At the r2SCAN level, BaMg₂Cu [R3m, no. 160] shows an atomic volume of 29.6 Å3/atom.

According to PET-OMat-S (machine-learned potential), InAl₂PAs₂ [Cm, no. 8] has a θD from elastic constants of 342.7 K.

At the PET-OMAD-S (machine-learned potential) level, Sc₃BC₃ [P4/mmm, no. 123] shows a formation enthalpy of -0.58 eV atom⁻¹.

At the PBEsol level, lead(II) selenide [P6₃/mmc, no. 194] (remark: without LO-TO splitting) shows a top zone-centre optical mode of 146 cm^-1.